DFT results

At the r²SCAN shifted to the HSE06 gap level, orthorhombic BaLa2Ti3O10 (Cmcm) shows a refractive index n_a at 589 nm of 2.21, a refractive index at 589 nm for light polarized along b of 2.23 and a n (E ∥ c, λ = 589 nm) of 2.22.

At the r²SCAN level, orthorhombic SrNi5Sb3 (Cmcm) shows a spectral extent of optical hyperbolicity of 0.00 eV and a ⟨ε_2^inter⟩ (800–2500 nm) of 37.

According to r²SCAN, cubic NbFe5 (F-43m) has a Fe–Fe nearest-neighbor distance of 2.38 Å and a nearest-neighbour bond length d(Nb–Fe) of 2.80 Å.

At the HSE06 level, rhombohedral AlSn4Sb5 (R3m) shows a theoretical minimum direct band gap of 0.78 eV, a theoretical E_g (with SOC) of 0.35 eV and a theoretical minimum direct band gap with spin-orbit coupling of 0.63 eV.

At the r²SCAN level, trigonal LiVSeS (P-3m1) shows a ΔE_hull of 57 meV/atom, an E_coh per atom of 4.15 eV per atom and a density of 4.28 g/cm3.

At the r²SCAN level, tetragonal WNi6Rh (I4/mmm) shows a Ni–Ni nearest-neighbor distance of 2.45 Å, a nearest-neighbour bond length d(Ni–Rh) of 2.57 Å and a nearest-neighbour bond length d(W–Ni) of 2.57 Å.

At the r²SCAN level, tetragonal MgHf2Mo (P4/mmm) shows a theoretical E_g of 0.00 eV.

At the r²SCAN level, rhombohedral Ba3Au2 (R-3c) shows a plasma frequency ω_p of 1.99 eV, an rms band velocity at the Fermi level of 3.28 ×10⁵ m/s, an interconnect figure of merit ρλ of 42.9 ×10⁻¹⁶ Ω m², a min. plasma freq. of 1.84 eV, a maximum plasma energy ħω_p of 2.27 eV and a resistivity–mean free path product along the best axis of 34.8 ×10⁻¹⁶ Ω m².

According to r²SCAN, tetragonal Ag2CuGaSe4 (I-4) has an enthalpy of formation of -0.29 eV per atom.

According to r²SCAN+rVV10, BiIn3Br6 (P21/c) has a mean net atomic charge of Bi from Bader analysis of 1.50 e, a mean net atomic charge of In from Bader analysis of 0.75 e and a mean net atomic charge of Br from Bader analysis of -0.63 e.

At the r²SCAN+rVV10 level, monoclinic C10H8Br4N2Pt (Pc) shows a mean atoms-in-molecules (AIM) basin volume for N of 11.5 Å³, a mean atoms-in-molecules (AIM) basin volume for H of 5.7 Å³, a mean atoms-in-molecules (AIM) basin volume for Pt of 15.1 Å³, a mean atoms-in-molecules (AIM) basin volume for C of 10.7 Å³ and a mean atoms-in-molecules (AIM) basin volume for Br of 36.4 Å³.

At the r²SCAN+U level, CsMnPuF6 (P312) shows an enthalpy of formation of -3.43 eV per atom.